Calculated properties

Formula & System & Method & Remark & Result \\
\hline
the first intermediate in the aqueous cleavage of the Sn-O bond of Sn(OH)3-OSn(OH)3 (a cluster model of SnO2) by H2SO4 & 3 further explicit waters, etchant at 1 mol/L, its parts already together, a path on which the metal first binds the new group; at this point: with the bond whole and a new group other than water on the metal & ωB97M-V/SMD//B3LYP-D4 & - & Wiberg bond order between the central Sn and the leaving O 0.40; central Sn atomic charge (IAO) 1.96 e; leaving O atom charge (IAO) -0.85 e \\
V_In–2H complex near the interface of a-HfO2 on a-In3GaZn2O8 & depth in a-In3GaZn2O8 = 3.2 Å, relative to interface 1 & r²SCAN & one site in one model; one charge is only metastable; the glass itself may hold the carrier; includes a wider rearrangement of the stack; the same calculation in HSE06 missed its lab check & thermodynamic transition level ε(+3/+2) relative to the valence band maximum of amorphous In3GaZn2O8 -0.49 eV \\
bare W(110) & reaction MoCl5 → MoCl5* (between the inhibitors) at a full inhibitor layer of 1-hexene (bound by BuCHCH2 → C6H11* + ½ H2; 3.4 per nm²), 1.48 nm² cell & rev-vdW-DF2//r²SCAN+rVV10 & not checked against measurements; the adsorbed precursor is ionized, so this holds only at about one per cell; the inhibitors move aside, over an unknown barrier; the top may be a constrained point on the way into the layer & Ea from the adsorbed state 0.83 eV \\
CF2C(O)CHC(CF3)O(ads) on Ru(0001) & - & rev-vdW-DF2 & - & net charge of the adsorbed species by Bader analysis -1.18 e; adsorption-induced work function shift Δφ for a surface area of 1.59 nm² per adsorbate 0.17 eV; highest adsorbate normal-mode frequency (harmonic approximation) 3092 1/cm \\